According to r2SCAN+rVV10, YBiSe$_{3}$ [P2$_{1}$/m] (spin polarization neglected) has a formation energy per atom of -1.25 eV atom⁻¹.